Calculated properties

perovskite-type SrTiO3/SrZrO3 superlattice with (110) interfaces, 2/2 cation-layer stacking, stress-free Pc structure by r2SCAN+rVV10 (remark: not checked against measurements) -> O contribution to the valence band maximum 0.96, CBM Ti fraction 0.81, CBM Zr fraction 0.11, CBM O fraction 0.05
C-type yttrium oxide, Y vacancy, at the Y site with 6 O neighbors (average distance 2.28 Å), spin moment 2 μB in the +1 charge state and 1 μB in the 0 charge state by HISS (remark: the carrier changes its orbital on the way; from an extrapolated curve; such barriers missed their lab check, and real ones can be far lower) -> classical thermal barrier for electron capture from the 1D configuration-coordinate model, starting charge state +1 2.34 eV
amorphous Ga-Zn mixed oxide with a molar Ga-to-Zn ratio of 1:2, O atom (bonded to 1 Ga and 3 Zn; 3.46 Å from the defect) (the higher in shift of 2 such) at an O vacancy holding two H (charge +2; as one H on metal and a hydroxyl; the missing O was bonded to 2 Ga and 1 Zn; nearest metals Ga at 1.9 Å, Ga at 1.9 Å, Ga at 2.9 Å, Zn at 3.0 Å and Zn at 3.3 Å) by r2SCAN (remark: not checked against measurements; a learned potential made the glass; without the cell's charged background, about 0.2 eV higher per unit of positive charge; with the core hole its sign may differ) -> initial-state contribution to the O 1s binding energy shift from the average over O atoms in the defect-free film 0.69 eV, initial-state O 1s core-level shift (CLS) from the same atom's binding energy in the pristine structure 0.03 eV
Cl/Si0.5Ge0.5(100)-(2×1) with two Cl per dimer, one on each atom, O atom (in C4H10AlO; bonded to C and Al) of reacted AlMe2(OiPr) (split into C4H10AlClO (with Cl from the slab, with no bond to the surface) and CH3 (on Ge)), coverage 0.82 × 10¹⁴ cm⁻² by PBEsol ΔSCF on r2SCAN+rVV10 geometries (remark: its lab check passed, but had no case like this; one random arrangement of the alloy; other products may be lower) -> O 1s core ionization energy (relative to the vacuum level of the surface with no adsorbate, calibrated using one experimental peak) 536.40 eV